Calculated properties

compound, symmetry, theory, energy of mixing from ZnSe and ZnO in the F-43m structure [meV/atom]
Zn4SeO3, "P-43m, #215", GGA-PBEsol, 131.1